Simulation summary

With LAK on r²SCAN geometries, we obtain for an In atom (bonded to 5 O at 2.06 to 2.32 Å) in amorphous InGaZnO4 of low density (5.53 g/cm³) (defect-free, quenched sample 1) (remark: such values missed their lab check, which had only other elements; a learned potential made the glass) a C_Q(¹¹⁵In) of -295 MHz.